Computed values

Within r2SCAN+rVV10, YLuInF7 [Amm2] is found to have a volume of 17 Å3/atom.

LuScAl4S8 [C2/m] was studied in HSE (remark: without LO-TO splitting), where its highest-frequency Γ mode without LO–TO splitting equals 395 cm⁻¹.

Within r²SCAN, AlSnRbF6 [P1] is found to have an orientationally averaged effective hole mass (harmonic average) of 2.172 m_e, a VRH shear modulus G of 14.02 GPa, an E_Hill of 35.25 GPa, a Poisson's ratio νH in the Hill approximation of 0.257, a polycrystalline longitudinal sound velocity of 3.247 km s⁻¹ and a S-wave velocity of the polycrystalline material of 1.856 km s⁻¹.

KBaAgVSe4 [I-4] was studied in HSE (remark: doubtful), where its theoretical energy gap equals 0.5 eV.